Within r2SCAN+U, MgCrP2O7 [P-1] is found to have an E_f of -2.5 eV per atom. Within DFT (r2SCAN), PtEuN [P4_2/mmc] is found to have an E_f of -0.9 eV per atom. Within r2SCAN+rVV10, defect chalcopyrite CdIn2Se4 [I-4] is found to have an E_f of -0.7 eV per atom. Co3O5 [P-1] was studied in r2SCAN+rVV10, where its E_f equals -1.3 eV per atom. rubidium hexafluorohafnate [P-3m1] was studied in DFT (r2SCAN), where its E_f equals -3.7 eV per atom. SiO2HF [P2_12_12_1] was studied in r2SCAN+rVV10, where its E_f equals -2.5 eV per atom. Within DFT (r2SCAN), Al2PdCa [Cmcm] is found to have an E_f of -0.7 eV per atom. Within r2SCAN+rVV10, Ba3CuGe5 [P31m] is found to have an E_f of -0.6 eV per atom. silver hexathiohypodiphosphate [P-1] was studied in r2SCAN+D4, where its E_f equals -0.2 eV per atom. Within r2SCAN+rVV10, inverse spinel CuFe2O4 [Imma] is found to have an E_f of -1.3 eV per atom. When CuFe2O4 (phase not stated) is measured, the formation enthalpy is -231.35 kcal/mol (298 K). K2AgPdCl6 [P4/mnc] was studied in HSEsol, where its E_f equals -1.2 eV per atom. KBiCdO4 [P2/m] (no spin) was studied in r2SCAN+rVV10, where its E_f equals -1.2 eV per atom. Within DFT (PBE), AlZnGd3 [P4_2nm] is found to have an E_f of -0.3 eV per atom. Within r2SCAN+U, AgVO3 [I41] is found to have an E_f of -1.6 eV per atom. Within DFT (r2SCAN), Co15Y2Li2 [C2/m] is found to have an E_f of 0.0 eV per atom. Ni3Cs2S4 [Fmmm] was studied in DFT (r2SCAN), where its E_f equals -0.9 eV per atom.